First-principles data

Crystal	Space group	System	Method	Remark	Result
NaYF4	R-3m	(11-20) surface, 7.9 Å film	DFT (PBE)	doubtful	slab thickness between the outermost nuclei 6.136 Å
ZrSiC2	P63mc	(11-20) surface plane, t_film = 4.9 Å	DFT (PBEsol)	-	slab thickness between the outermost nuclei 3.528 Å
tetragonal TiH2	-	(101) surface plane, t_film = 10.1 Å	DFT (PBEsol)	-	slab thickness between the outermost nuclei 9.194 Å; separation of the closest pair of atoms 1.860 Å
NiH	Fm-3m	(001) surface plane, t_film = 5.5 Å	DFT (PBEsol)	-	slab thickness between the outermost nuclei 4.005 Å; separation of the closest pair of atoms 1.756 Å
ordered Sc0.5Ga0.5N	R-3m	(10-10) surface plane, t_film = 5.4 Å	DFT (PBE)	doubtful: the cells may differ in a second way, such as a distortion that only some of them made, so their differences needn't come from the stated change	slab thickness between the outermost nuclei 7.732 Å
trigonal Te	P3121	(0001) surface plane, t_film = 6.0 Å	DFT (PBE)	-	slab thickness between the outermost nuclei 3.384 Å
Li2HOI	Pnma	(001) surface plane, t_film = 6.6 Å	DFT (PBE)	-	slab thickness between the outermost nuclei 5.322 Å; separation of the closest pair of atoms 0.974 Å
face-centered cubic Zn	-	(001) surface plane, t_film = 9.6 Å	DFT (PBEsol)	doubtful	slab thickness between the outermost nuclei 7.753 Å
SiO2	Pna21	(100) surface plane, t_film = 5.1 Å	DFT (PBE)	doubtful	slab thickness between the outermost nuclei 2.547 Å
InSc5N6	C2/m	(100) surface plane, t_film = 4.8 Å	DFT (PBE)	-	slab thickness between the outermost nuclei 3.240 Å
LiH	Fm-3m	(110) surface plane, t_film = 18.3 Å	DFT (PBEsol)	-	slab thickness between the outermost nuclei 16.95 Å
HFeSe2	Pnnm	(010) surface, 8.9 Å film	DFT (PBE)	-	slab thickness between the outermost nuclei 8.601 Å; separation of the closest pair of atoms 1.528 Å
NaRbHI	P4mm	(110) surface plane, t_film = 9.2 Å	DFT (PBE)	-	slab thickness between the outermost nuclei 6.654 Å; separation of the closest pair of atoms 2.128 Å
TaLuO4	Pc	(010) surface plane, t_film = 15.3 Å	DFT (PBE)	-	slab thickness between the outermost nuclei 14.95 Å; separation of the closest pair of atoms 1.840 Å
K2PtH4	I4/mmm	(100) surface, 14.2 Å film	DFT (PBEsol)	-	slab thickness between the outermost nuclei 13.51 Å; separation of the closest pair of atoms 1.639 Å
PbBaH6	R-3m	(11-20) surface plane, t_film = 10.9 Å	DFT (PBEsol)	-	slab thickness between the outermost nuclei 9.863 Å; separation of the closest pair of atoms 1.893 Å
PtCrTe2	P-3m1	(11-20) surface plane, t_film = 8.3 Å	DFT (PBEsol)	-	slab thickness between the outermost nuclei 6.518 Å
Hg2K	Imma	(110) surface plane, t_film = 8.6 Å	r2SCAN meta-GGA	-	slab thickness between the outermost nuclei 7.955 Å
RbCl	Pm-3m	(110) surface plane, t_film = 11.0 Å	DFT (PBEsol)	-	slab thickness between the outermost nuclei 8.209 Å; separation of the closest pair of atoms 3.317 Å
ordered Hf0.5Ti0.5H2	R-3m	(11-20) surface plane, t_film = 8.2 Å	DFT (PBE)	-	slab thickness between the outermost nuclei 6.785 Å; separation of the closest pair of atoms 1.819 Å
α-CsHF2	I4/mcm	(100) surface, 12.2 Å film	DFT (PBEsol)	-	slab thickness between the outermost nuclei 10.57 Å; separation of the closest pair of atoms 1.095 Å
AlNbO4	Cmmm	(100) surface, 9.5 Å film	DFT-LDA	-	slab thickness between the outermost nuclei 8.797 Å; separation of the closest pair of atoms 1.742 Å
ordered Sn0.5Ge0.5Te	Cm	(010) surface plane, t_film = 4.3 Å	DFT-LDA	-	slab thickness between the outermost nuclei 2.229 Å; separation of the closest pair of atoms 2.742 Å
cubic KBH4	F-43m	(110) surface plane, t_film = 7.1 Å	DFT (PBE)	-	slab thickness between the outermost nuclei 6.626 Å; separation of the closest pair of atoms 1.226 Å
CaRb2H4	I4/mmm	(001) surface plane, t_film = 7.3 Å	DFT (PBEsol)	-	slab thickness between the outermost nuclei 4.564 Å; separation of the closest pair of atoms 2.220 Å
SrCeO3	P3m1	(11-20) surface, 3.9 Å film	DFT (PBE)	-	slab thickness between the outermost nuclei 2.290 Å
4H-Cu	P63/mmc	(0001) surface plane, t_film = 6.2 Å	DFT (PBEsol)	-	slab thickness between the outermost nuclei 4.073 Å
α-AlH3	-	(11-20) surface plane, t_film = 6.7 Å	DFT (PBE)	-	slab thickness between the outermost nuclei 6.872 Å; separation of the closest pair of atoms 1.591 Å
fluorite-type ScH2	Fm-3m	(110) surface plane, t_film = 8.4 Å	r2SCAN meta-GGA	-	slab thickness between the outermost nuclei 6.990 Å; separation of the closest pair of atoms 1.953 Å
Na4H3F	P4/mmm	(110) surface plane, t_film = 4.8 Å	DFT (PBE)	-	slab thickness between the outermost nuclei 2.477 Å; separation of the closest pair of atoms 2.326 Å
ZrO2	Pca21	(100) surface plane, t_film = 7.9 Å	DFT (PBEsol)	-	slab thickness between the outermost nuclei 7.144 Å
NaCl-type NaH	-	(001) surface plane, t_film = 21.5 Å	r2SCAN meta-GGA	-	slab thickness between the outermost nuclei 19.22 Å; separation of the closest pair of atoms 2.386 Å